{"compound": "Y2AsSe", "space_group": "No. 141", "method": "DFT-r2SCAN", "unscreened plasma energy of free electrons [eV]": 4.67, "least unscreened plasma energy over polarisations [eV]": 4.11, "lowest plasmon [eV]": 1.70, "width of clear window above plasmon [eV]": 0.38, "sunlight absorbed by an opaque piece [%]": 52, "daylight through a 10 nm film [%]": 75}
{"compound": "Ag3Br4", "space_group": "No. 141", "method": "r²SCAN+rVV10", "electrons per atom (filled shells, Ag 4d)": 9.8, "band centre from the Fermi level (filled shells, Ag 4d) [eV]": -2.81, "electrons per atom (filled shells, Br 4p)": 5.5, "band centre from the Fermi level (filled shells, Br 4p) [eV]": -2.70}
{"compound": "Nb4MnSi3", "space_group": "No. 140", "method": "DFT-r2SCAN", "magnetic moment [μB/atom]": 0.0}
{"compound": "Co3GeSi2", "space_group": "No. 191", "method": "DFT-r2SCAN", "reflectance (450 nm) [%]": 33, "reflectance (550 nm) [%]": 56, "reflectance (633 nm) [%]": 63, "reflectance (650 nm) [%]": 63}
{"compound": "Li2PuBr6", "space_group": "No. 163", "method": "r²SCAN+rVV10 shifted to the HSE06 gap", "refractive index at long wavelengths": 1.96, "electronic permittivity": 3.83, "refractive index at 589 nm": 2.07, "birefringence at long wavelengths": 0.085, "birefringence at 589 nm": 0.140, "onset of direct absorption at 1 per μm [eV]": 2.33}
{"compound": "Sc2GaGe", "space_group": "No. 38", "method": "DFT-r2SCAN", "mean interband ε2 from 800 to 2500 nm": 21}
{"compound": "ScCrPt4Ga2", "space_group": "P4/mmm", "method": "DFT-r2SCAN", "states at Fermi level with spin-orbit coupling [per eV per atom]": 0.14}
{"compound": "Tb2Te4O11", "space_group": "No. 15", "method": "DFT-r2SCAN", "distance to the next valence band [eV]": 0.18}